[r2SCAN meta-GGA] La₂ScSbO₇ in #74: shear modulus = 87.4 GPa, Young modulus = 223 GPa, negative ratio of transverse to axial strain = 0.28, ρ_calc = 6.06 g cm⁻³, modulus of hydrostatic compression = 167 GPa, universal anisotropy = 0.04
[r2SCAN+rVV10] Cu₂HgSnTeSe₃ in #8: shear modulus = 20.4 GPa, Young modulus = 55.1 GPa, negative ratio of transverse to axial strain = 0.35, ρ_calc = 6.58 g cm⁻³, modulus of hydrostatic compression = 59.9 GPa, universal anisotropy = 0.94
[r2SCAN meta-GGA] aluminogermanate sodalite Li₄Al₃Ge₃O₁₂Cl: shear modulus = 30.2 GPa, Young modulus = 76.5 GPa, negative ratio of transverse to axial strain = 0.27, ρ_calc = 2.90 g cm⁻³, modulus of hydrostatic compression = 55.0 GPa, universal anisotropy = 0.68
[r2SCAN meta-GGA] HfNi₄Pd in #216: shear modulus = 101 GPa, Young modulus = 260 GPa, negative ratio of transverse to axial strain = 0.29, ρ_calc = 11.4 g cm⁻³, modulus of hydrostatic compression = 209 GPa, universal anisotropy = 0.02
[r2SCAN meta-GGA] SrCuGa2 in R-3m: shear modulus = 32.8 GPa, Young modulus = 82.7 GPa, negative ratio of transverse to axial strain = 0.26, ρ_calc = 5.52 g cm⁻³, modulus of hydrostatic compression = 56.4 GPa, universal anisotropy = 1.5
[r2SCAN meta-GGA] LaSc₃Al₈ in #160: shear modulus = 62.3 GPa, Young modulus = 150 GPa, negative ratio of transverse to axial strain = 0.21, ρ_calc = 3.53 g cm⁻³, modulus of hydrostatic compression = 85.5 GPa, universal anisotropy = 0.07
[r2SCAN meta-GGA] Zr₃Ta₃N in #227: shear modulus = 55.9 GPa, Young modulus = 150 GPa, negative ratio of transverse to axial strain = 0.34, ρ_calc = 11 g cm⁻³, modulus of hydrostatic compression = 160 GPa, universal anisotropy = 0.16
[r2SCAN+rVV10] Sc₂SbTe in #123: shear modulus = 42.8 GPa, Young modulus = 107 GPa, negative ratio of transverse to axial strain = 0.25, ρ_calc = 5.61 g cm⁻³, modulus of hydrostatic compression = 72.1 GPa, universal anisotropy = 1.2
[r2SCAN meta-GGA] ScMn₅Al₇ in #44: shear modulus = 71.6 GPa, Young modulus = 169 GPa, negative ratio of transverse to axial strain = 0.18, ρ_calc = 4.30 g cm⁻³, modulus of hydrostatic compression = 88.5 GPa, universal anisotropy = 0.21
[r2SCAN meta-GGA] Sr3Ni7B2 in R-3m: shear modulus = 46.1 GPa, Young modulus = 119 GPa, negative ratio of transverse to axial strain = 0.29, ρ_calc = 6.68 g cm⁻³, modulus of hydrostatic compression = 96.4 GPa, universal anisotropy = 0.21
[r2SCAN+rVV10] CaIn₂Te₄ in #97: shear modulus = 11.0 GPa, Young modulus = 29.3 GPa, negative ratio of transverse to axial strain = 0.33, ρ_calc = 5.49 g cm⁻³, modulus of hydrostatic compression = 28.6 GPa, universal anisotropy = 7.7
[r2SCAN meta-GGA] Pd₆PtAu₂ in #12: shear modulus = 50.7 GPa, Young modulus = 139 GPa, negative ratio of transverse to axial strain = 0.37, ρ_calc = 14.6 g cm⁻³, modulus of hydrostatic compression = 185 GPa, universal anisotropy = 0.91
[r2SCAN meta-GGA] Ho₂Al₃Ge₄ in #64: shear modulus = 41.7 GPa, Young modulus = 107 GPa, negative ratio of transverse to axial strain = 0.29, ρ_calc = 6.82 g cm⁻³, modulus of hydrostatic compression = 81.7 GPa, universal anisotropy = 0.73
[r2SCAN meta-GGA] CaYIn₆ in #123: shear modulus = 26.5 GPa, Young modulus = 67.7 GPa, negative ratio of transverse to axial strain = 0.28, ρ_calc = 6.79 g cm⁻³, modulus of hydrostatic compression = 50.7 GPa, universal anisotropy = 0.09
[r2SCAN meta-GGA] Mg₂Ir₅BeB₂ in #127: shear modulus = 115 GPa, Young modulus = 297 GPa, negative ratio of transverse to axial strain = 0.29, ρ_calc = 14.1 g cm⁻³, modulus of hydrostatic compression = 239 GPa, universal anisotropy = 0.29
[r2SCAN+rVV10] Pb2(HF2)(PF6)F2 in P-1: shear modulus = 19.4 GPa, Young modulus = 50.6 GPa, negative ratio of transverse to axial strain = 0.31, ρ_calc = 5.91 g cm⁻³, modulus of hydrostatic compression = 42.8 GPa, universal anisotropy = 1.9
[r2SCAN+rVV10] Ba₆IrAu in #12: shear modulus = 7.6 GPa, Young modulus = 19.0 GPa, negative ratio of transverse to axial strain = 0.25, ρ_calc = 5.05 g cm⁻³, modulus of hydrostatic compression = 11.8 GPa, universal anisotropy = 0.91
[r2SCAN+rVV10] Y5PtTe4 in I4/mmm: shear modulus = 35.8 GPa, Young modulus = 91.7 GPa, negative ratio of transverse to axial strain = 0.28, ρ_calc = 6.82 g cm⁻³, modulus of hydrostatic compression = 69.2 GPa, universal anisotropy = 1.2
[r2SCAN+rVV10] C₁₂H₁₆Br₂N₂Na₂O₇S₂ in #5: shear modulus = 7.2 GPa, Young modulus = 18.4 GPa, negative ratio of transverse to axial strain = 0.27, ρ_calc = 2.01 g cm⁻³, modulus of hydrostatic compression = 11.1 GPa, universal anisotropy = 1.8
[r2SCAN meta-GGA] CuMoO₄ in #2: shear modulus = 38.1 GPa, Young modulus = 97.5 GPa, negative ratio of transverse to axial strain = 0.28, ρ_calc = 5.14 g cm⁻³, modulus of hydrostatic compression = 57.1 GPa, universal anisotropy = 2.8 [lab value: bulk modulus = 62 GPa (α, third-order Birch-Murnaghan fit, B' = 5.1, high-pressure powder XRD)]
[r2SCAN+rVV10] CdSeO₃·H₂O in #62: shear modulus = 14.7 GPa, Young modulus = 38.1 GPa, negative ratio of transverse to axial strain = 0.30, ρ_calc = 4.52 g cm⁻³, modulus of hydrostatic compression = 26.1 GPa, universal anisotropy = 1.6 [lab value: CdSeO3(H2O) (orthorhombic): density = 4.355 g/cm³ (calculated from X-ray cell)]
[r2SCAN meta-GGA] Mg₂AuSn in #123: shear modulus = 13.9 GPa, Young modulus = 38.7 GPa, negative ratio of transverse to axial strain = 0.39, ρ_calc = 7.34 g cm⁻³, modulus of hydrostatic compression = 60.7 GPa, universal anisotropy = 1.0
[r2SCAN meta-GGA] Hf₄CuAu in #123: shear modulus = 60.0 GPa, Young modulus = 157 GPa, negative ratio of transverse to axial strain = 0.30, ρ_calc = 13.9 g cm⁻³, modulus of hydrostatic compression = 133 GPa, universal anisotropy = 0.43
[r2SCAN meta-GGA] ordered ZrGa₀.₅Al₁.₅ in #166: shear modulus = 102 GPa, Young modulus = 239 GPa, negative ratio of transverse to axial strain = 0.18, ρ_calc = 5.31 g cm⁻³, modulus of hydrostatic compression = 122 GPa, universal anisotropy = 0.01
[r2SCAN+rVV10] Y₂S in #129: shear modulus = 45.4 GPa, Young modulus = 112 GPa, negative ratio of transverse to axial strain = 0.23, ρ_calc = 4.54 g cm⁻³, modulus of hydrostatic compression = 69.3 GPa, universal anisotropy = 0.43
[r2SCAN meta-GGA] ScNi2Rh in P4/mmm: shear modulus = 74.7 GPa, Young modulus = 195 GPa, negative ratio of transverse to axial strain = 0.31, ρ_calc = 8.27 g cm⁻³, modulus of hydrostatic compression = 168 GPa, universal anisotropy = 0.97
[r2SCAN meta-GGA] PtSiSb in P21/c: shear modulus = 81.4 GPa, Young modulus = 203 GPa, negative ratio of transverse to axial strain = 0.25, ρ_calc = 9.68 g cm⁻³, modulus of hydrostatic compression = 133 GPa, universal anisotropy = 0.69
[r2SCAN meta-GGA] Nb5Ge in Cmmm: shear modulus = 49.6 GPa, Young modulus = 136 GPa, negative ratio of transverse to axial strain = 0.37, ρ_calc = 8.51 g cm⁻³, modulus of hydrostatic compression = 177 GPa, universal anisotropy = 1.3
[r2SCAN+rVV10] C₉H₆CoN₈O₂ in #5: shear modulus = 12.0 GPa, Young modulus = 31.9 GPa, negative ratio of transverse to axial strain = 0.32, ρ_calc = 1.94 g cm⁻³, modulus of hydrostatic compression = 22.6 GPa, universal anisotropy = 3.2
[r2SCAN meta-GGA] Y₂GeMoO₈ in #82: shear modulus = 31.6 GPa, Young modulus = 88.8 GPa, negative ratio of transverse to axial strain = 0.40, ρ_calc = 5.50 g cm⁻³, modulus of hydrostatic compression = 154 GPa, universal anisotropy = 13
[r2SCAN meta-GGA] ZrCuGe in #129: shear modulus = 83.6 GPa, Young modulus = 210 GPa, negative ratio of transverse to axial strain = 0.26, ρ_calc = 7.73 g cm⁻³, modulus of hydrostatic compression = 144 GPa, universal anisotropy = 0.19
[r2SCAN meta-GGA] SrLaZnIn in #216: shear modulus = 23.7 GPa, Young modulus = 59.5 GPa, negative ratio of transverse to axial strain = 0.25, ρ_calc = 5.58 g cm⁻³, modulus of hydrostatic compression = 40.1 GPa, universal anisotropy = 0.31